[DFT-HSE06] monoclinic HfSn2Cl8 (space group C2/m): calculated smallest direct gap = 3.860 eV